* Mo2Au2CO2 [R-3m], (0001) surface: GGA-PBEsol electron work function 7.12 eV
* ReB [No. 187]: r²SCAN enthalpy of formation -0.32 eV atom⁻¹
* Pa₂N₃Te [No. 129]: r²SCAN density 9.09 g/cm^3, ΔE vs. competing phases 44 meV per atom, cohesive energy of the solid 6.57 eV atom⁻¹, electronic density of states at the Fermi level N(E_F) 0.40 per eV per atom
* TaMg₃N₄ [No. 139]: r²SCAN net magnetization 0.11 Bohr magnetons per atom
* W₁₆Zr₈O₆₃Te [No. 146]: r²SCAN enthalpy of formation -2.60 eV atom⁻¹
* NbPrO₄ [No. 15]: r²SCAN modulus of rigidity 41 GPa, Young's modulus of elasticity 108 GPa
* GaAgLu₂ [No. 225]: r²SCAN modulus of rigidity 42 GPa, Young's modulus of elasticity 108 GPa
* Ca2Mg2PtAs3 [P63/mmc]: r²SCAN enthalpy of formation -1.12 eV atom⁻¹
* Li4Sc7Zr10N19 [P3m1], (0001) surface: r²SCAN E_surf 0.55 J m-2
* CdMg₃S₄ [No. 65]: r²SCAN+rVV10 bulk elastic modulus 83 GPa
* Sr2Al2S5 [C2/c]: HSE enthalpy of formation -1.75 eV atom⁻¹
* Ta₄In₃BaO₁₂ [No. 166]: r²SCAN density 7.72 g/cm^3, ΔE vs. competing phases 71 meV per atom, cohesive energy of the solid 6.41 eV atom⁻¹, electronic density of states at the Fermi level N(E_F) 0.08 per eV per atom